First-principles data

[TASK] V_O defect in the interface region of a-HfO2 on a-In2O3, 0.5 Å from interface 2 in a-In2O3, coordinated by 1 Hf and 2 In (remark: one site in one model; one charge is only metastable; the glass itself may hold the carrier; a nearby site is lower; a lower state of another sort isn't counted; not converged with the cell's size; a lower structure may be missing; the same calculation in HSE06 missed its lab check): Fermi level above the amorphous In2O3 VBM at which charge states +2 and +1 have equal formation energy = 2.84 eV, Fermi level above the amorphous In2O3 VBM at which charge states +2 and 0 have equal formation energy = 2.40 eV